DFT results

Crystal & Space group & Functional & Result \\
\hline
Rh2FeAl & Fm-3m, no. 225 & r²SCAN & average QTAIM atomic volume of Rh 18.9 Å^3; average QTAIM atomic volume of Fe 10.0 Å^3; average QTAIM atomic volume of Al 5.5 Å^3 \\
CaCoIn4 & Cmcm, no. 63 & r²SCAN & average QTAIM atomic volume of Ca 15.1 Å^3; average QTAIM atomic volume of Co 17.4 Å^3; average QTAIM atomic volume of In 26.1 Å^3 \\